First-principles data

At the r²SCAN level, Li$_3$POSe$_3$ (Cm, no. 8) shows an average distance from the Li site to the atoms in its nearest-neighbour shell of 2.524 Å.
According to GGA-PBEsol, Li$_2$InAlS$_2$TeSe (P1, no. 1) (remark: doubtful: the result may have an error that comes from the set-up or the analysis) has an average distance from the Li site to the atoms in its nearest-neighbour shell of 2.502 Å.